First-principles data

We ran ωB97M-V//ωB97X-D3(BJ) on cleavage of the HfF2Cl–Cl bond in gas-phase HfF2Cl2 (remark: not checked against measurements) and found that its BDE(0 K) is 5.29 eV.

We ran ωB97M-V//ωB97X-D3(BJ) on the gas-phase abstraction Ir(EtCp)(cod) + OH → Ir(cyclo[C(CHCH3)CHCHCHCH])(cod) + H2O (cod: 1,5-cyclooctadiene) and found that its Eckart tunnelling factor κ at 100 °C for the highest TS is 1, its Eckart tunnelling factor κ at 200 °C for the highest TS is 1, its Eckart tunnelling factor κ at 300 °C for the highest TS is 1 and its Eckart tunnelling factor κ at 400 °C for the highest TS is 1.

We ran ωB97X-D3(BJ) on the reactant complex of the gas-phase abstraction Ir(acac)(cod) + H → Ir(CH3C(O)CHC(CH2)O)(cod) + H2 (doublet; acac: acetylacetonate, cod: 1,5-cyclooctadiene) and found that its entropy minus the summed entropies of the isolated reactants, all at 1 bar and 298 K is -99.3 J/(mol K), its r(Ir–H) for the extra bond linking the two reactants is 1.64 Å, its Mayer bond order (MBO) of the additional Ir–H bond linking the reactants is 0.85, its net Hirshfeld charge on the first reactant moiety is 0.07 e and its fragment spin population of reactant 1 is 0.84.

We ran r2SCAN+rVV10 on the reaction O-SiH(NMe2)2* + O → O-Si(NMe2)2* + OH (hydrogen abstraction by a radical; following O-H* + SiH(NMe2)3 → O-SiH(NMe2)2* + HNMe2; the grafted Si is bonded to one O of the surface) on OH-terminated α-cristobalite SiO2(101), 4.9 single SiOH/nm² (1.63 nm² surface cell) (remark: not checked against measurements; other bonds change too) and found that its E(separated products) − E(separated reactants) is -0.89 eV.

When an O atom (bonded to 2 In, 1 Ga and 1 Zn at 2.02 to 2.24 Å) in amorphous InGaZnO4 (cooled at 270 K/ps) (defect-free, quenched sample 3) is calculated with LAK on r2SCAN geometries (remark: such values missed their lab check; a learned potential made the glass), the oxygen-17 quadrupolar coupling C_Q is -2.25 MHz.

When the reaction MoO2(acac)2(g) + chd(g) → Mo(s) + C6H6(g) + 4 CH3CHO(g) + 2 CO(g) (acac: acetylacetonate, chd: 1,3-cyclohexadiene) is calculated with rev-vdW-DF2 (remark: this method missed its lab check, putting depositions too far uphill), the electronic reaction energy ΔEr is 5.24 eV, the ΔG_rxn (200 °C, each gas at 1 bar) is 0.83 eV, the ΔG_rxn (300 °C, each gas at 1 bar) is 0.01 eV and the ΔG_rxn (400 °C, each gas at 1 bar) is -0.81 eV.

When the P21/c monoclinic phase of HfO2 with Sr dopants at 3.12% of cation sites and charge-neutralizing O vacancies at 1.56% of sites (epitaxially strained to the (001) plane of the polar phase at 0% biaxial strain, in its own lowest-energy orientation, single Hf31SrO63 SQS) is calculated with r2SCAN+rVV10, the ECN of Sr is 5.6, the average bond length lav of Sr is 2.391 Å, the ECN of Hf is 6.6, the average bond length lav of Hf is 2.122 Å, the ECN of O is 3.4 and the average bond length lav of O is 2.124 Å.

We ran HSE06 on V_O + Cl near the interface of a-Al2O3 on bixbyite In2O3(001) (in the amorphous Al2O3, 0.1 Å away from interface 1) (remark: one site in one model) and found that its net spin magnetic moment in charge state +1 is 0.00 μB, its nearest-neighbour distance of the Cl atom (Cl–Al), q = +1 is 2.23 Å and its net atomic charge on the Cl atom from IAO population analysis, charge state +1 is -0.06 e.

We ran PBEsol on the band of the Si-H stretch of SiH2 bonded to two Si (the higher in wavenumber of 2 such; one mode per cell) at the reacting site before the step Cl* + H* → HCl(g) (with both atoms from the first of two neighbouring top atoms that aren't dimerised (SiH-Cl and SiH-H); each site atom also has an outer H) on otherwise H-passivated Si(001)-(2×1) surface (cell area 2.4 nm²) and found that its wave number (harmonic) is 2146 cm^-1.

When a freestanding HfO2 membrane with (010) faces and 6 cation layers, derived from the monoclinic P21/c polymorph (H2O coverage of 3 per 26 Å² on each side) is calculated with r2SCAN+rVV10 (remark: not checked against measurements; some molecules are loosely bound and turn easily; sensitive to the arrangement of H), the magnitude of the vacuum-level offset between the two faces is 0.02 eV and the shift in bulk-based ionization potential from the bare-slab value (averaged over both surfaces) is -2.56 eV.

When Ga-doped wurtzite AlN with Ga on 50% of cation sites (stress-free, Al24Ga24N48 SQS supercell, one configuration) is calculated with PBEsol (remark: the same calculation in r2SCAN+rVV10 missed its lab check), the electronic dielectric constant in the basal plane is 5.12 and the extraordinary component of the high-frequency dielectric tensor, E ∥ c is 5.32.

We ran r2SCAN-D4//ωB97X-D3(BJ) on cleavage of the SiF2(NCO)–F bond in gas-phase SiF3(NCO) (remark: not checked against measurements) and found that its BDE(0 K) is 6.82 eV.